First-principles data

Q: What does DFT (r2SCAN) give for Cd2 S3 Zn1 (space group Imm2)?
A: The √⟨u_a²⟩ of S at 298 K is 0.110 Å, the rms displacement u_rms of S along [010] at T = 298 K is 0.107 Å and the rms thermal displacement of S atoms parallel to c at 298 K is 0.112 Å.

Q: What does r²SCAN+rVV10 give for R-3m As (0001) grown on R-3c GaF3 (0001)?
A: The smallest cross-interface atomic separation is 3.05 Å and the dipole potential step across the interface is -1.64 eV.

Q: What does r²SCAN+rVV10 with HSE06 band edges give for Gd on the Cd site (Gd_{Cd}) in Ag1 Cd1 Cu1 Se4 Sn1 (space group I-4) (remark: 4f levels left out)?
A: The (+/0) defect level above the top of the valence band is 0.61 eV and the (+/0) defect level below the bottom of the conduction band is 0.01 eV.

Task: estimate the DFT (r2SCAN) result for Mo1 O4 Zn1 (space group P-1) (temperature: 300 K).
Answer: four-phonon scattering as a percentage of all scattering of heat-carrying phonons 9 and percentage of κ_lat carried by phonon coherences 34

Task: estimate the r²SCAN + spin-orbit coupling result for conduction-band electrons in B2 Nb1 Ni1 (space group Pnma) (remark: The undoped crystal's own electrons and holes change the coefficient by 10 μV/K or more up to 10²¹ per cm³ at 300 K, up to 10²¹ at 600 K and up to 10²¹ at 900 K, and the second set's often at heavier doping and lower temperature too. Those values hang on the overlap, and on giving electrons and holes the same relaxation time. r2SCAN can close a real gap).
Answer: max. power factor/τ (T = 900 K) 1.5 ×10¹⁰ W/(m K² s)

Q: What does HSE06 + spin-orbit coupling give for conduction-band electrons in B2 C2 Sr1 (space group I4/mcm)?
A: The thermopower S with 1e+18 carriers/cm³ at 900 K is -250 μV K⁻¹.

Task: estimate the r²SCAN + spin-orbit coupling result for Co2PdPt3 (space group P4/mmm).
Answer: MAE 1.4 meV per magnetic atom and magnetic anisotropy field HK 17 T

Task: estimate the HSE06 + spin-orbit coupling result for In0.0625Al0.9375Sb/In0.0625Al0.1875Ga0.75As0.25Sb0.75 on GaSb(001).
Answer: conduction band discontinuity ΔEc (positive if higher in In0.0625Al0.1875Ga0.75As0.25Sb0.75) -0.555 eV and computed Eg(In0.0625Al0.1875Ga0.75As0.25Sb0.75) 0.613 eV

Task: estimate the DFT (r2SCAN) result for Cu2InAlSe2S2 (space group P1).
Answer: √⟨u_a²⟩ of Cu at 298 K 0.131 Å, rms displacement u_rms of Cu along [010] at T = 298 K 0.132 Å, rms thermal displacement of Cu atoms parallel to c at 298 K 0.129 Å, √⟨u_a²⟩ of In at 298 K 0.104 Å, rms displacement u_rms of In along [010] at T = 298 K 0.105 Å and rms thermal displacement of In atoms parallel to c at 298 K 0.104 Å

Q: What does DFT (r2SCAN) give for the 197Au Mössbauer spectrum of Au1 Ca2 Co1 N1 (space group P4/mmm)?
A: The ΔEQ(Au) is -0.72 mm/s, the Vzz at the Au nucleus is -6.82 ×10²¹ V/m² and the ηQ(Au) is 0.00.

Task: estimate the DFT (r2SCAN) result for Ir1 Mo2 Nb3 (space group Cmmm).
Answer: magnitude of the Ir quadrupole coupling constant 473 MHz and max. NQR freq. (Ir) 237 MHz

Q: What does r²SCAN + spin-orbit coupling give for B2 Fe5 Ni3 Y2 (space group P6mm)?
A: The anisotropy constant K is -1.56 MJ/m³ and the MAE is -0.19 meV per magnetic atom.

Q: What does DFT (r2SCAN) give for Ir1 Sn2 Sr2 (space group C2/m)?
A: The Vzz at the Ir nucleus is 16.9 ×10²¹ V/m², the ηQ(Ir) is 0.10, the magnitude of the Ir quadrupole coupling constant is 334 MHz and the max. NQR freq. (Ir) is 167 MHz.

Q: What does HSE06 + spin-orbit coupling give for conduction-band electrons in huttonite (ThSiO4) (remark: The electrons are so heavy that they may hop rather than move in bands, which the calculation assumes)?
A: The thermopower S with 1e+18 carriers/cm³ at 900 K is -853 μV K⁻¹, the thermopower S with 1e+19 carriers/cm³ at 900 K is -655 μV K⁻¹, the thermopower S with 1e+20 carriers/cm³ at 900 K is -456 μV K⁻¹ and the thermopower S with 1e+21 carriers/cm³ at 900 K is -258 μV K⁻¹.

Q: What does r²SCAN+rVV10 give for Au3 Te4 V1 (space group P-43m)?
A: The Vzz at the Au nucleus is -9.65 ×10²¹ V/m², the ηQ(Au) is 0.00, the magnitude of the Au quadrupole coupling constant is 128 MHz and the max. NQR freq. (Au) is 63.8 MHz.

Q: What does DFT (r2SCAN) give for Sr2IrSn6 (space group Amm2)?
A: The Vzz at the Ir nucleus is -13.3 ×10²¹ V/m², the ηQ(Ir) is 0.53, the magnitude of the Ir quadrupole coupling constant is 262 MHz and the max. NQR freq. (Ir) is 137 MHz.